Task: estimate the PBEsol+DMFT result for Co₃CuAl₂ (#156).
Answer: calculated VBM–CBM gap 0.00 eV

Q: What does r2SCAN+rVV10 give for Cs₂AgFeCl₆ (#225) (remark: not the ground state; doubtful: it includes the strain energy of another functional's geometry)?
A: The ΔEf is -1.62 eV atom⁻¹.

Task: estimate the DD-r2SCANH result for ilmenite-type CuVO₃ (#148).
Answer: calculated largest energy gap near the Fermi level 1.016 eV and calculated HOMO-LUMO energy gap ΔEHL 1.016 eV

Task: estimate the r2SCAN+rVV10 result for CaMnF₆ (#12) (remark: doubtful: it relaxed to a cell whose proportions differ from the given one's by over 8%).
Answer: largest on-site spin moment 2.560 μ_B

Task: estimate the DFT (PBEsol) result for Ba₂CuO₄ (#139).
Answer: ΔEf -1.82 eV atom⁻¹

Q: What does r2SCAN meta-GGA give for a sheet of Au2BrI (P42cm) (2 layers) (remark: doubtful)?
A: The electron affinity χ is 2.97 eV.

Q: What does r2SCAN meta-GGA give for RbMgCl₃ (#194)?
A: The unit-cell parameter a is 7.104 angstrom and the c-axis lattice parameter is 11.86 angstrom.

Q: What does HSE12s give for a neutral missing Pt atom (14-fold site) in Ti₅Pt₃ (#115) (simulation box of 32 atoms)?
A: The DOS within ~0.4 eV of EF is 0.650 states/eV per atom.